Computed values

Q: What does r2SCAN+rVV10 give for the (110) cubic ZnInSn surface (F$\bar{4}$3m) (18.6-Å-thick slab)?
A: The E$_{vac}$ − E$_{F}$ is 4.2 eV.

Q: What does WC give for a neutral Ga vacancy in In3Ga4AlAs8 (Amm2) (32-atom cell)?
A: The calculated HOMO-LUMO gap is 0.000 eV.

Task: estimate the optB88-vdW result for the (110) cubic NaSrAs surface (F$\bar{4}$3m) (12.6-Å-thick slab) (remark: doubtful: it includes the strain energy of another functional's geometry).
Answer: surface energy γ 0.6 J/m2

Q: What does DFT (r2SCAN) give for an In dopant on a Sn site in orthorhombic TlSn$_{2}$Br$_{5}$ (Fmmm) (sublattice concentration 1/8)?
A: The ΔE$_{sub}$ is 0.4 eV.

Q: What does DFT (r2SCAN) give for trigonal Ba$_{8}$CaSe$_{3}$Te$_{6}$ (P31m)?
A: The formation energy is -2.2 eV per atom.

Task: estimate the hybrid DFT (HSE06) result for Cl substituting for I (site 1 of 2) in CsCrI3 (Pbcn) (1 in 24).
Answer: calculated HOMO-LUMO gap 1.384 eV, M$_{tot}$ per cell 32 μ_B and largest on-site spin moment 3.815 μ_B

Task: estimate the r2SCAN+SOC result for the (11$\bar{2}$0) hexagonal ZrAuCu surface (P$\bar{6}$m2) (11.2-Å-thick slab).
Answer: E$_{vac}$ − E$_{F}$ 4.3 eV

Q: What does DFT (r2SCAN) give for an Al dopant on a Co site in Heusler FeCo$_{2}$Ge (sublattice concentration 1/16)?
A: The N(E) within ~0.4 eV of E$_{F}$ is 0.398 states/eV per atom, the spin polarization near the Fermi level is -29.17 %, the M$_{tot}$ per cell is 47.77 μ_B and the largest on-site spin moment is 3.191 μ_B.

Task: estimate the PET-MAD-S 1.6 (machine-learned potential) result for the (010) monoclinic CaAg$_{2}$ZnF$_{8}$ surface (C2/m) (6.9-Å-thick slab).
Answer: surface energy γ 0.5 J/m2

Task: estimate the SCAN+rVV10 result for a two-dimensional structure of Sn$_{3}$GeS$_{4}$Se$_{4}$.
Answer: calculated largest spacing between adjacent energy levels near the Fermi level 0.802 eV and calculated HOMO-LUMO gap 0.802 eV

Task: estimate the HSE06+D3(BJ) result for Sn3SiS4Te4 (P1).
Answer: calculated energy band gap 1.9 eV

Task: estimate the DFT (LDA) result for orthorhombic Nb$_{2}$V$_{3}$Ru (Cmmm).
Answer: reflectance R at λ = 589 nm 64.20 %, real part of the complex refractive index at 589 nm 3.375, extinction coefficient κ (λ = 589 nm) 4.310, real part of the complex refractive index at 193 nm 0.887 and extinction coefficient κ (λ = 193 nm) 2.643

Q: What does mBEEF give for a Pt dopant on a Ni site in rhombohedral Pd$_{3}$Ni$_{3}$In$_{14}$ (R3m) (sublattice concentration 1/6) (remark: doubtful: it includes the strain energy of another functional's geometry)?
A: The ΔE$_{sub}$ is -1.1 eV.

Q: What does OFR2 give for triclinic YBi$_{2}$ScO$_{6}$ (P1)?
A: The onset energy of strong light absorption (abs. coeff. 10/μm) is 3.126 eV, the reflectance R at λ = 589 nm is 19.58 %, the real part of the complex refractive index at 589 nm is 2.587, the extinction coefficient κ (λ = 589 nm) is 0.000, the real part of the complex refractive index at 193 nm is 2.127 and the extinction coefficient κ (λ = 193 nm) is 1.869.

Task: estimate the DFT (r2SCAN) result for the (001) orthorhombic Ga$_{2}$GeO$_{5}$ surface (Cmcm) (14.4-Å-thick slab).
Answer: ionization potential (IP) 7.2 eV

Task: estimate the r2SCAN+SOC result for a neutral Te-site vacancy (site 2 of 3) in monoclinic Pb$_{3}$Zn$_{2}$S$_{2}$Te$_{3}$ (Cm) (30 atoms per supercell, pure elements as reference) (remark: doubtful: it includes the strain energy of another functional's geometry).
Answer: formation enthalpy 1.5 eV

Q: What does r2SCAN+SOC give for the (001) tetragonal ThCl$_{4}$ surface (I4$_{1}$/a) (12.8-Å-thick slab)?
A: The ionization potential (IP) is 8.7 eV.

Task: estimate the DFT (PBEsol) result for an Al dopant on a Mg site (12-fold site) in monoclinic Mg$_{8}$LaZn$_{4}$ (C2/m) (sublattice concentration 1/16).
Answer: ΔE$_{sub}$ -0.2 eV

Task: estimate the DFT (PBEsol) result for a H dopant on an O site (site 7 of 7) in monoclinic Zn$_{3}$Mo$_{2}$O$_{9}$ (P2$_{1}$/m) (sublattice concentration 1/18) (remark: doubtful).
Answer: calculated largest spacing between adjacent energy levels near the Fermi level 2.231 eV

Task: estimate the HISS result for the (001) monoclinic Co$_{2}$PtNi$_{8}$ surface (C2/m) (10.7-Å-thick slab) (remark: doubtful: it includes the strain energy of another functional's geometry).
Answer: surface energy γ 1.4 J/m2

Q: What does DFT (r2SCAN) give for a neutral Y-site vacancy (6-fold site) in monoclinic Y$_{4}$Ir$_{4}$Ga (C2/m) (calculated in a cell of 27 atoms)?
A: The N(E) within ~0.4 eV of E$_{F}$ is 0.552 states/eV per atom.

Task: estimate the r2SCAN+SOC result for the (10$\bar{1}$0) hexagonal Ca$_{2}$RhZn$_{3}$ surface (P6$_{3}$/mmc) (13.8-Å-thick slab).
Answer: N(E) within ~0.2 eV of E$_{F}$ 0.539 states/eV per atom

Task: estimate the DFT (PBEsol) result for an Y dopant on a Hf site in rhombohedral Hf$_{2}$CSn (R$\bar{3}$m) (sublattice concentration 1/14).
Answer: N(E) within ~0.4 eV of E$_{F}$ 0.421 states/eV per atom

Task: estimate the TM result for the (100) tetragonal YTi$_{2}$Rh$_{2}$ surface (I4/mmm) (8.4-Å-thick slab).
Answer: calculated energy band gap 0.0 eV

Q: What does TM give for Nb substituting for Zr in Cs2ZrSe3 (Cmcm) (1 in 4)?
A: The M$_{tot}$ per cell is 1 μ_B and the largest on-site spin moment is 0.635 μ_B.

Task: estimate the MS-PBEl result for monoclinic WReS$_{3}$Se (Cm) (remark: doubtful: it includes the strain energy of another functional's geometry).
Answer: formation energy -0.4 eV per atom

Q: What does r2SCAN+SOC give for the (11$\bar{2}$0) rhombohedral Mo$_{2}$AlC surface (R3m) (9.0-Å-thick slab)?
A: The E$_{vac}$ − E$_{F}$ is 4.0 eV.

Task: estimate the DFT (LDA) result for the (110) tetragonal Sr$_{2}$AgZn surface (P4/mmm) (8.2-Å-thick slab).
Answer: E$_{vac}$ − E$_{F}$ 2.0 eV

Task: estimate the mBEEF result for a neutral Y vacancy in Y2Pt3CuGe4 (P-4m2) (30-atom cell).
Answer: N(E) within ~0.4 eV of E$_{F}$ 0.442 states/eV per atom

Task: estimate the DFT (PBEsol) result for the (001) orthorhombic Ir$_{6}$CoGa$_{5}$ surface (Immm) (12.7-Å-thick slab).
Answer: total magnetic moment per atom 0.2 μ_B/atom

Q: What does rMS-RPBEl give for the (101) tetragonal Hf$_{4}$MoPd surface (P4/mmm) (9.4-Å-thick slab) (remark: doubtful: it includes the strain energy of another functional's geometry)?
A: The surface energy γ is 2.1 J/m2.

Task: estimate the DFT (r2SCAN) result for the (001) tetragonal Cd$_{4}$SnS$_{5}$ surface (I4/mmm) (13.6-Å-thick slab).
Answer: average nearest-neighbor distance ⟨d$_{NN}$⟩ 2.676 Å, separation of the film's two opposite outermost atomic planes 11.14 Å and smallest interatomic separation 2.635 Å